DFT results

Compound & Symmetry & Functional & Remark & Excess enthalpy over a mechanical mixture of R3m SnSi$_{4}$C$_{5}$ and R3m TaSi$_{4}$C$_{5}$ [meV/atom] \\
\hline
TaSnSi$_{8}$C$_{10}$ & Pm & rev-vdW-DF2 & doubtful: it includes the strain energy of another functional's geometry & 9.472 \\